crystal; case; method; remark; result
Ru(0001)-(2×2) with 0.25 ML of O in hcp sites; "surface Ru atom (bonded to 9 Ru, and to Cl of the adsorbate; 1.2 Å below the adsorbate-free surface's top heavy atom; one of 5 alike) beside reacted TiCl4 (split into Cl3Ti (on O and Ru) and Cl (on Ru)), surface concentration Γ = 0.99 nm⁻²"; PBEsol ΔSCF on r2SCAN+rVV10 geometries; "its lab check passed, but had no case like this; other products may be lower"; "core-level Ru 3d5/2 binding energy (from the Fermi level, calibrated to one measured line) 279.77 eV; core-level Ru 3d5/2 binding-energy shift (relative to the substrate's own line) -0.22 eV"
bare RuAl(110); "surface Ru atom (bonded to 6 Al and 4 Ru, and to Br of the adsorbate; 0.1 Å above the adsorbate-free surface's top heavy atom; one of 2 alike) beside intact adsorbed SiBr4, coverage 1.00 per nm²"; RPBE ΔSCF on r2SCAN+rVV10 geometries; "its lab check passed, but had no case like this; its calibration, in a metal, may not carry over; at best metastable, as a reacted form is lower"; core-level Ru 3d5/2 binding energy (from the Fermi level, calibrated to one measured line) 278.72 eV